Simulation summary

Formula & Space group & Case & Method & Result \\
\hline
VRu2Zn & P4/mmm & at 12 GPa & WC & density of states within about 0.2 eV of the Fermi level 0.651 states/eV per atom; mean Fermi velocity 3.623 10⁵ m/s \\
tetragonal MgRuGa & No. 107 & - & SevenNet-0 (machine-learned potential) & lowest optical phonon at the zone centre (negative if imaginary) 157.5 cm⁻¹ \\